1. Hf2V3Pt [R-3m], ε_[0001] = +0.75%, uniaxial: DFT (r2SCAN) lattice parameter a 5.068 angstrom, unit-cell parameter c 13.19 angstrom, theoretical density 11.97 g/cm³, average nearest-neighbor distance 2.699 angstrom, d_min(Hf–first shell) 2.977 angstrom, longest Hf–X distance (X = first-shell neighbor) 3.302 angstrom
2. LaYO3 [P21/m]: DFT-PBEsol Voigt–Reuss–Hill shear modulus 39.40 GPa, E_Hill 107.3 GPa, Poisson's ratio νH in the Hill approximation 0.361, longitudinal acoustic velocity (polycrystalline average) 5.371 km/s, transverse sound velocity vt of the polycrystalline aggregate 2.503 km/s